Simulation summary

Task: estimate the r2SCAN result for interstitial C in wurtzite GaN (P63mc) (remark: this charge state isn't settled).
Answer: distance from the C atom to its nearest neighbour, N (charge 0) 1.31 Å